DFT results

crystal & symmetry & theory & mass density [g/cm^3] & energy relative to competing phases [meV/atom] & cohesive energy [eV/atom] & DOS at E$_F$ [per eV per atom] \\
\hline
Mg$_{10}$MnBi$_6$Te$_2$ & P3m1 & r²SCAN+rVV10 & 5.33 & 50 & 2.59 & 0.11 \\
SrCr$_3$Ga$_5$ & P4/nmm & r2SCAN & 6.18 & 54 & 3.18 & 0.31 \\